We ran DFT-PBEsol on Li on Ta's site in θ-TaN [P-6m2] (remark: not checked against measurements) and found that its change in defect formation energy at -1.5% volumetric strain under hydrostatic deformation is -91 meV, its change in defect formation energy at +1.5% volumetric strain under hydrostatic deformation is 73 meV, its strain-induced change in formation energy, (001) biaxial strain of -2% is 0 meV, its strain-induced change in formation energy, (001) biaxial strain of +2% is -110 meV, its ΔEf at -1% strain under uniaxial stress along [100] is 10 meV and its ΔEf at +1% strain under uniaxial stress along [100] is -11 meV.
When an isolated neutral Ca–Ta atom pair (lowest-lying state found, measured from the free-atom dissociation limit) is calculated with scalar-relativistic PBE0 (remark: not checked against measurements), the E_int at R = 0.7 Å is 611.8 eV, the E_int at R = 0.8 Å is 366.0 eV and the E_int at R = 0.9 Å is 224.1 eV.
When monoclinic (P21/c) HfO2 with Al on 6.25% of cation sites and F on 3.12% of anion sites (fully relaxed, single Hf30Al2O62F2 SQS) is calculated with r2SCAN+rVV10, the effective CN of Al is 5.6, the mean bond length at Al sites is 1.935 Å, the effective CN of Hf is 6.6, the mean bond length at Hf sites is 2.119 Å, the effective CN of O is 3.3 and the mean bond length at O sites is 2.107 Å.
When NH2 adsorbed on Mo(110) with a precoverage of 2.9 (CH3)3CN nm⁻² (lateral cell area: 1.75 nm²) is calculated with RPBE//rev-vdW-DF2 (remark: the same calculation in rev-vdW-DF2 missed its lab check on clean surfaces), the formation energy with NH3(g) and H2(g) as reference states is -0.39 eV.